Computed values

formula & case & method & remark & result \\
\hline
Cu (111), bare & methoxo(methyl)bis(methylcyclopentadienyl)hafnium adsorbed on a full inhibitor layer of pyridine (bound by pyridine → C5H4N* + ½ H2; 4.7 per nm²), less one molecule per cell,, supercell area of 1.48 nm² & transition-state theory on r2SCAN+rVV10 & not checked against measurements; with estimated vibrations & Ea(molecular desorption, 250 °C) in the Arrhenius rate law 0.89 eV; log10 of the attempt frequency for molecular desorption in s⁻¹ at 250 °C 18.8; log10 k_des (k_des in s⁻¹) for desorption of the intact molecule at 150 °C 8.1; log10 k_des (k_des in s⁻¹) for desorption of the intact molecule at 250 °C 10.2; log10 k_des (k_des in s⁻¹) for desorption of the intact molecule at 350 °C 11.5 \\
amorphous TiO2 with 4.1 OH per nm² & tricarbonyl(cycloheptatriene)molybdenum adsorbed, 1.46 nm² cell & transition-state theory on HSE06-D3(BJ)//r2SCAN+rVV10 & not checked against measurements; one patch of a glass that a learned potential made & Ea(molecular desorption, 250 °C) in the Arrhenius rate law 1.14 eV; log10 k_des (k_des in s⁻¹) for desorption of the intact molecule at 150 °C 4.8; log10 k_des (k_des in s⁻¹) for desorption of the intact molecule at 250 °C 7.4; log10 k_des (k_des in s⁻¹) for desorption of the intact molecule at 350 °C 9.2; log10 k_des (k_des in s⁻¹) for desorption of the intact molecule at 450 °C 10.4 \\